## orthorhombic vanadium(V) fluoride (VF5) (Pnma, orthorhombic), (001) facet, F-terminated, with F and 2 F beneath
r2SCAN+rVV10 results
tensile surface stress averaged over directions: 0.2 N/m

## monoclinic manganese(II) selenite (MnSeO3) (P2_1/c, monoclinic), (010) facet, terminated by Se (out of SeO), with a half-occupied layer of Mn2O4, O (out of SeO), O, Mn, O, SeO, SeO, O, Mn, O and SeO beneath
r2SCAN+U results
surface energy: 0.37 J/m2

## wurtzite cadmium(II) telluride, vacant Cd site, in the growth regime where the defect forms most readily
r2SCAN+rVV10 with HSE06 band edges results
remark: further charges may be stable
formation energy with Fermi level in mid gap: 1.10 eV

## hexagonal hafnium disulphide (HfS2) (P6_3/mmc, hexagonal), P at the S position
r2SCAN+rVV10 with HSE06 band edges results
zero phonon line (electron capture at charge 0): 1.13 eV
relaxation energy (electron capture at charge 0): 0.53 eV
mean phonon energy (electron capture at charge 0): 25 meV
lower bound on the Huang Rhys factor (electron capture at charge 0): 21.1
classical barrier to nonradiative capture (electron capture at charge 0): 0.17 eV
emission peak if radiative (electron capture at charge 0): 0.60 eV

## orthorhombic cobalt arsenic sulfide (CoAsS) (Pmn2_1, orthorhombic), N at the S position
r2SCAN with HSE06 band edges results
transition level above valence band (0/-1): 0.01 eV
transition level below conduction band (0/-1): 0.80 eV

## cubic ordered Hg0.125Cd0.875Te (F-43m, cubic), interstitial H atom
DD-RSH-CAM results
transition level above valence band (+1/-1): 1.37 eV
transition level below conduction band (+1/-1): 0.27 eV

## tetragonal Cs3CdCl5(101) (I4/mcm, tetragonal), terminated by a half-occupied layer of Cl, with Cs beneath, from the bulk band edges
HSE results
ionization energy: 7.27 eV

## C14 TaCo2(0001), terminated by 3 Co, with Ta beneath and, on the other side, Ta-terminated, with Co beneath
r²SCAN results
mean surface energy: 2.87 J/m²
mean tensile surface stress averaged over directions: 1.8 N/m

## tetragonal Ca6MgAl(101) (I4/mmm, tetragonal), Ca-terminated, with Ca and Mg beneath
r²SCAN results
work function: 2.86 eV

## rhombohedral Hf3TaC4(0001) (R-3m, rhombohedral), Hf-terminated, with C, Hf, C and Hf beneath
r²SCAN results
work function: 4.78 eV

## corundum-type Mg4Ta2O9 (P-3c1), F on O's site, site 6f at 0.29 0 0.25
r2SCAN with HSE06 band edges results
transition level above valence band (+1/0): 4.80 eV
transition level below conduction band (+1/0): 1.16 eV

## BaRhN (P42/mmc), (001) surface, ending in half a plane of Ba over RhN
r²SCAN results
tensile surface stress averaged over directions: 1.1 N/m

## columbite-type nickel(II) metavanadate(110), O-terminated, with O and NiV beneath
r2SCAN+U results
moment within spheres of topmost atoms (Ni): 1.63 μB

## cubic ordered Ga0.75Al0.25P (P-43m, cubic), Mg at the Al position, in the growth regime where the defect forms most readily
r2SCAN with HSE06 band edges results
formation energy with Fermi level at valence band top (charge 0): 1.63 eV
formation energy with Fermi level at valence band top (charge -1): 1.70 eV

## alpha-quartz silicon dioxide, Ga at the Si position
r2SCAN with HSE06 band edges results
remark: further charges may be stable
unpaired electrons (charge 0): 1
unpaired electrons (charge -1): 0.00

## zinc blende indium(III) phosphide (F-43m, cubic), Co interstitial migration, q=+1, unpaired electrons: 2
r²SCAN results
remark: The search reached its limit of time before it had tried every likely hop, so a lower path is likelier than usual
migration barrier (in all three dimensions): 0.51 eV

## ZnAlAsSe (R3m), In on Zn's site
HSE results
remark: further charges may be stable
transition level above valence band (+1/-1): 2.31 eV
transition level below conduction band (+1/-1): 0.11 eV

## orthorhombic Ba4PdTaO8(010) (Cmmm, orthorhombic), terminated by 2 O, with 2 Ba beneath
r²SCAN results
moment within spheres of topmost atoms (Pd): 0.59 μB

## HP2-silicon(IV) sulfide, B at the Si position, at (0.06, 0.14, 0.34), Wyckoff 4e, for the growth condition that minimizes the defect's E_f
r2SCAN with HSE06 band edges results
remark: further charges may be stable
formation energy with Fermi level at valence band top (charge 0): 1.55 eV
formation energy with Fermi level at valence band top (charge -1): 2.70 eV

## rhombohedral ZnAlSbTe (R3m, rhombohedral), vacant Zn site
DD-RSH-CAM results
remark: further charges may be stable
transition level above valence band (-1/-2): 0.81 eV
transition level below conduction band (-1/-2): 1.47 eV

## Rb2PuCl5 (Pnma), (100) surface, ending in Cl over Cl and 2 Rb
r2SCAN+rVV10 results
moment within spheres of topmost atoms (Pu): 4.70 μB

## half-Heusler MgCuSn(100), terminated by a half-occupied layer of Cu, with MgSn beneath
r²SCAN results
outer atoms move out from slab middle (Cu): -0.30 Å

## triclinic Y5GaS9(11-1) (P-1, triclinic), Y5S9-terminated, with 2 Ga beneath, from the bulk band edges
r2SCAN+rVV10 results
ionization energy: 5.83 eV

## hexagonal Hf2N2Se (P6_3/mmc, hexagonal), F at the Se position, in the growth regime where the defect forms most readily
r2SCAN with HSE06 band edges results
formation energy with Fermi level at valence band top (charge +1): -0.41 eV
formation energy with Fermi level at valence band top (charge 0): 1.05 eV

## monoclinic lead titanium oxide (PbTiO3) (C2/c, monoclinic), F at the O position, at (0.14, 0.22, 0.85), Wyckoff 8f
HSE results
transition level above valence band (+1/0): 3.27 eV
transition level below conduction band (+1/0): 0.58 eV

## monoclinic Mg2NbN3 (C2/c, monoclinic), vacant Mg site, in the growth regime where the defect forms most readily
r2SCAN with HSE06 band edges results
formation energy with Fermi level at valence band top (charge +4): 3.89 eV
formation energy with Fermi level at valence band top (charge -2): 6.02 eV

## CdxMg1−xCN2 (x = 0.5) (R-3m, rhombohedral), substitutionally disordered alloy
r²SCAN results
mean nearest neighbour distances (Cd–N): 2.36 Å
mean nearest neighbour distances (Mg–N): 2.22 Å

## monoclinic BaHf2O5 (C2/m, monoclinic), vacant O site, 4i site at (0.3, 0, 0.62)
r2SCAN with HSE06 band edges results
remark: further charges may be stable
transition level above valence band (+2/+1): 3.46 eV
transition level below conduction band (+2/+1): 1.65 eV
transition level above valence band (+1/0): 4.37 eV
transition level below conduction band (+1/0): 0.74 eV

## huntite-type neodymium gallium borate, Co at the Ga position, in the growth regime where the defect forms most readily
r2SCAN with HSE06 band edges results
formation energy with Fermi level in mid gap: 0.37 eV

## 2H-aluminium nitride, Sn at the Al position
r2SCAN with HSE06 band edges results
emission width at 300 K (hole capture at charge -1): 0.67 eV

## orthorhombic SrHgGeSe4(110) (Ama2, orthorhombic), terminated by 2 Se, with 2 Se and Hg beneath, from the bulk band edges
r2SCAN+rVV10 results
ionization energy: 5.61 eV

## ThIr2Si2 (P4/nmm), (112) surface, ending in IrSi over Th2Ir2Si2
r²SCAN results
surface energy: 1.72 J/m2